Computed values

| crystal | case | theory | remark | Rice-Wang change in the work of separation per solute atom (negative if embrittling) (solute at its most stable site on either fracture surface) [eV] |
|---|---|---|---|---|
| Re at the Σ7 (321)[-111] symmetric tilt grain boundary in bcc Mo | solute concentration at the boundary of 1 atom/0.93 nm² | DFT (PBEsol) | only its sign in r2SCAN was checked against measurements | 0.24 |